Simulation summary

According to r²SCAN, rhombohedral ZnPd8Sr3 in R3m, rhombohedral has a density of states at the Fermi energy of 0.66 per eV per atom. According to r²SCAN, tetragonal Rh5ZrSc2Si2 in P4/mbm, tetragonal has a free-carrier plasma frequency of 4.05 eV, an rms Fermi velocity ⟨v_F²⟩^(1/2) of 5.44 ×10⁵ m/s, a product of resistivity and mean free path of 17.5 ×10⁻¹⁶ Ω m², a lowest plasma frequency ωp of 1.41 eV, a maximum plasma frequency of 6.72 eV and a ρλ along the most favorable axis of 6.73 ×10⁻¹⁶ Ω m².